Simulation summary

AuCsF4Rb2 in Imm2, No. 44 / DFT-PBEsol / formation energy: -2.03 eV per atom
Al2Nb in P6/mmm, No. 191 / DFT (LDA) / computed band gap: 0.00 eV